tetragonal Cu2TeS (P-4m2, tetragonal) by r²SCAN => electric field gradient Vzz at S 2.78 ×10²¹ V/m², electric field gradient asymmetry η at the sulfur nucleus 0.00, magnitude of CQ(S) 4.66 MHz, maximum sulfur nuclear quadrupole resonance (NQR) frequency 2.33 MHz